DFT results

MeOH adsorbed on bare monoclinic ZrO2(-111), undissociated, 0.75 molecules/nm²
functional: r2SCAN+rVV10
E_def,surf: 0.40 eV
energy cost of distorting the adsorbate from its free geometry to its adsorbed geometry: 0.15 eV
adsorbate-surface interaction energy relative to the deformed fragments: -1.99 eV
nonlocal dispersion component of E_ads: -0.23 eV
ΔZPE of adsorption: 0.05 eV
top harmonic vibrational wavenumber of the adsorbate: 3137 1/cm

Ti5Si3 (P6_3/mcm, #193), neutral titanium-site vacancy, element-rich limits at μi = μi(pure element) or where a vacancy formation energy reaches zero, other compounds neglected
functional: optB86b-vdW on r2SCAN geometries
remark: not checked against measurements
formation energy under Ti-rich conditions: 2.82 eV
formation energy under Si-rich conditions: 1.58 eV

gas-phase reaction ZrMe4 + H2O → ZrMe3(OH) + CH4
functional: CCSD(T)//PBE0-D3(BJ)
remark: not checked against measurements
reaction enthalpy change, ΔH_rxn (298 K): -188.6 kJ/mol

isolated neutral Cr–La atom pair, energies in the center-of-mass system, collision at zero impact parameter, lowest state found
functional: scalar-relativistic MP2
remark: not checked against measurements; far from CCSD(T), as second order isn't enough
distance of closest approach r0 at E = 10 eV: 1.480 angstrom
distance of closest approach r0 at E = 30 eV: 1.314 angstrom

OH-terminated m-HfO2(-111) (terminal OH: 2.3 nm⁻², bridging OH: 2.3 nm⁻²), N atom (in C4H13HfN2; bonded to 2 C and Hf, and to Hf of the surface) of the adsorbed product of the step O-Hf(NMe2)3* → O-HfH(NMe2)2* + MeN=CH2 (earlier: Hf(NMe2)4 binds at O-H and loses NMe2 as HNMe2), adsorbed at an areal density of 0.76/nm²
functional: PBEsol ΔSCF on r2SCAN+rVV10 geometries
remark: not checked against measurements; the product may have lower forms
core-level shift (CLS) of N 1s referenced to the N atom with 2 C and one Hf as nearest neighbors in an isolated Hf(NMe2)4 molecule: 0.12 eV

splitting of an adsorbed Si2 molecule into 2 Si adatoms on Rh(211)
functional: RPBE//rev-vdW-DF2
remark: an adsorbate's atoms are at most weakly bonded to each other; the barrier may be too low, as DFT didn't follow the whole path
activation energy from the adsorbed reactant: 0.56 eV

reaction Ti(CH3CH(CH3)O)2* + H* → Ti(CH3CH(CH3)O)* + CH3CH(CH3)OH* on Al-terminated Al3Ti(110)
functional: r2SCAN+rVV10//rev-vdW-DF2
remark: the same calculation in rev-vdW-DF2 missed its lab check; may include the slab's own magnetism; the saddle is only one stage's, and another may be higher; DFT didn't follow the whole path
Ea relative to separately adsorbed reactants: 2.17 eV

CuAu-I Ga0.5Al0.5As, substitutional gold on the gallium site, ordered phase of the alloy
functional: HSE
shortest Au–As bond length, q = +1: 2.47 angstrom
Au off-site displacement, q = +1: 0.13 angstrom

isolated neutral Xe–Ta atom pair, energies in the center-of-mass system, collision at zero impact parameter, lowest state found
functional: scalar-relativistic Hartree-Fock
remark: not checked against measurements
distance of closest approach r0 at E = 300 eV: 1.019 angstrom
distance of closest approach r0 at E = 1000 eV: 0.753 angstrom
distance of closest approach r0 at E = 3000 eV: 0.554 angstrom

InGaZnO4 in a low-density amorphous state at 4.75 g/cm³, O atom (bonded to 2 Ga and 1 Zn at 1.84 to 2.00 Å), non-defective cell, melt-quench realization 1
functional: HSE06 on r2SCAN geometries
remark: such values missed their lab check; a learned potential made the glass
C_Q(¹⁷O): -4.60 MHz

trimethylsiloxy-functionalized α-cristobalite SiO2(101) (2.4 OSiMe3 and 2.4 OH per nm²) with adsorbed HfI4, undissociated, 0.61 molecules/nm²
functional: HSE06-D3//r2SCAN+rVV10
remark: not checked against measurements; distant slab atoms move, so it may depend on the cell's size; one of several forms of this termination
adsorption energy (negative if bound): -0.83 eV

elementary step AlH(CH3)2* → AlH(CH3)* + CH3* on IrAl(110) with mixed Al/Ir termination
functional: optB88-vdW//rev-vdW-DF2
remark: the same calculation in rev-vdW-DF2 missed its lab check; a bond is so stretched that an adsorbate may be little more than its pieces; it probably has a faster way to split
activation energy from the adsorbed reactant: 0.42 eV

product complex of the gas-phase protolysis Pt(MeCp)(CH3)3 + HI → Pt(CH3)3I + MeCpH, singlet; MeCpH: 1-methylcyclopentadiene
functional: ωB97X-D3(BJ)
Pt-C internuclear distance for the bond broken in going from reactants to products: 2.49 angstrom
Mayer bond order (MBO) of the Pt–C bond cleaved during the reaction: 0.48
H-I internuclear distance for the bond broken in going from reactants to products: 5.35 angstrom
Mayer bond order (MBO) of the H–I bond cleaved during the reaction: 0.00
separation of the platinum and iodine atoms between which the reaction forms a bond: 2.67 angstrom
Mayer bond order of the Pt–I bond formed in the reaction: 0.70

CoSi2 (Fm-3m), P on Si's site
functional: r2SCAN + defect scattering theory
remark: not checked against measurements
residual resistivity increase per at.% of defects, dilute limit: 0.642 μΩ cm per at.%

wurtzite AlN (P6_3mc, #186), complex of substitutional oxygen on the nitrogen site and an aluminum-site vacancy, charge 0, spin 1, about Cs symmetry, nucleus: Al with 4 N at 1.87 to 1.89 Å, 1.87 Å from the atom with the most spin, mean of 2 alike, the higher in isotropic coupling's size of 2 such
functional: DD-PBE0 on HSE06 geometries
quadrupole coupling constant CQ(²⁷Al): 2.61 MHz
spin density integrated over the atom's Voronoi cell: 0.000 electrons

the reaction (CH3)3CNH2* → (CH3)3CNH* + H* on W(110)
functional: rev-vdW-DF2
remark: this method missed its lab check
activation energy from the adsorbed reactant: 0.78 eV
ETS relative to the gas-phase reactant: -0.63 eV